Simulation summary

Cu3PSb (Pmm2, no. 25) (on the lattice of Cu3PAs) was studied in r2SCAN+D3(BJ), where its calculated band-gap energy equals 0.00 eV.
Within HSE06@PBE, ordered Ga0.25Al0.75As0.25Sb0.75 (Cm, no. 8) (+2% biaxial strain in the (100) plane) is found to have a calculated band-gap energy of 0.68 eV.
Within GW (G0W0@PBE), W2GaCuO8 (P2, no. 3) (+2.25% shear strain between [001] and [010]) is found to have a calculated band-gap energy of 0.90 eV.
Within HSE06@PBE, MgKP (P4/nmm, no. 129) (-1.5% biaxial strain in the (110) plane) is found to have a calculated band-gap energy of 2.71 eV.
Ti2IrPdSi4 (Pm) (+3% biaxial strain in the (001) plane) was studied in PBE, where its calculated band-gap energy equals 0.00 eV.
Ti5VC6 (C2/m) was studied in PBEsol, where its calculated band-gap energy equals 0.00 eV.
ScYO3 (P3m1, no. 156) (on the lattice of LaScO3) was studied in HSE06, where its calculated band-gap energy equals 5.03 eV. When ScYO3 (phase not stated) is measured, the band gap is 5.8 eV (film, co-sputtered on Ge).
rock-salt KCl (Fm-3m) was studied in GW (G0W0@PBEsol), where its calculated band-gap energy equals 8.04 eV. In the lab, it shows a band gap of 8.7 eV (rock salt, mostly low-temperature values).